Simulation summary

monoclinic Mg<sub>2</sub>Ag<sub>4</sub>Au<sub>3</sub> (#12) / r²SCAN / second-order elastic constant C<sub>46</sub> 5.7 GPa
Cu2(CH4N2S)(CN)2 (P21) / r2SCAN shifted to the HSE06 gap / E<sub>onset</sub> (direct absorption, α = 1/μm) 3.61 eV / computed energy difference ΔE (absorption onset minus band gap) 0.42 eV / E<sub>onset</sub> (direct absorption, α = 10/μm) 4.23 eV / direct absorption coefficient at 589 nm 0.00 per μm / η<sub>max</sub> of an ideal 0.5 μm thick solar cell (direct transitions only) 0.7 %
HoCuSb2 (P4/nmm) / r²SCAN / n(Ho 5d) per atom summed over filled states 2.3 / normalized first moment of the occupied Ho 5d projected density of states about E<sub>F</sub> -2.97 eV / n(Cu 3d) per atom summed over filled states 9.8 / normalized first moment of the occupied Cu 3d projected density of states about E<sub>F</sub> -3.25 eV / n(Sb 5s) per atom summed over filled states 1.6 / normalized first moment of the occupied Sb 5s projected density of states about E<sub>F</sub> -9.73 eV
SrCaPtAg (Amm2) / r²SCAN / Im ε<sub>inter</sub> at ħω = 0.5 eV 19 / Im ε<sub>inter</sub> at ħω = 0.75 eV 14 / Im ε<sub>inter</sub> at ħω = 1 eV 9.3 / Im ε<sub>inter</sub> at ħω = 1.25 eV 10 / Im ε<sub>inter</sub> at ħω = 1.5 eV 18 / Im ε<sub>inter</sub> at ħω = 2 eV 14